| Formula | Space group | Method | Computed widest gap near the Fermi level [eV] | Computed gap between filled and empty levels [eV] |
|---|---|---|---|---|
| ZnPbSe₂ | P6₃mc | HSE06 | 1.195 | 1.195 |